Calculated properties

an O vacancy in amorphous In-Ga-Zn oxide (In:Ga:Zn = 2:3:1), 174-atom sample no. 3 by r2SCAN (remark: a learned potential made the glass; not checked against measurements) → long-range migration barrier from the deepest site (charge +2) 1.48 eV
interstitial H in loosely packed, low-density amorphous InGaZnO$_4$ (5.24 g/cm³), independent structural model 6 with 168 atoms by HSE06 (relaxed in HSE06) (remark: a learned potential made the glass; the activation energy is too high, to judge by measurements) → long-range migration barrier from the deepest site (charge +1) 1.45 eV